Calculated properties

* SrCaVWO6 [P-1]: HSE06 calculated least direct gap 1.31 eV, density 6.31 g/cm³, energy above competing phases 32 meV/atom
* NiCuSi2 (nickel copper silicide) [Pmmn]: r2SCAN net magnetic moment 0.00 μB per atom
* Y2IrO5 (yttrium iridium oxide) [P-1]: r2SCAN formation energy -2.61 eV per atom
* VCoAs [F-43m]: r2SCAN volume 13.9 Å³ per atom
* LaTaCuSi (lanthanum tantalum copper silicide) [C2/m]: r2SCAN density 8.29 g/cm³, energy above competing phases 82 meV/atom, cohesive energy 5.56 eV/atom, states at Fermi level 0.61 per eV per atom
* FeSi3P5 [P1]: r2SCAN+rVV10 net magnetic moment 0.00 μB per atom
* Co2MnO5(OH) [Cm]: r2SCAN shear modulus 103 GPa, Young's modulus 262 GPa
* PbSi6 (lead silicide) [Cmmm]: r2SCAN formation energy 0.03 eV per atom
* CuSeS3 [P3m1]: r2SCAN+rVV10 density 4.01 g/cm³, energy above competing phases 127 meV/atom, cohesive energy 3.21 eV/atom, states at Fermi level 0.47 per eV per atom
* NiCr2ZrO6 (nickel chromium zirconium oxide) [Pca21]: r2SCAN+U volume 10.1 Å³ per atom
* InZrRuO6 [P312]: r2SCAN+U formation energy -2.08 eV per atom
* UB2 [P6/mmm]: r2SCAN bulk modulus 205 GPa [measured: bulk modulus = 216 GPa]
* enargite-type Cu3PS4: r2SCAN density 4.24 g/cm³, energy above competing phases -64 meV/atom, cohesive energy 3.73 eV/atom
* Na2HgZnBr4 [I-42m]: G₀W₀@HSE06 least direct gap by G0W0 from HSE06 5.97 eV, excess of the least direct gap over the band gap by G0W0 from HSE06 0.58 eV
* RuTl3H6 (ruthenium thallium hydride) [R-3m]: r2SCAN (remark: the magnetic order is undecided) net magnetic moment 0.10 μB per atom
* Gd2CrNiSi4 (gadolinium chromium nickel silicide) [Pmmn], (105) face: r2SCAN work function 4.02 eV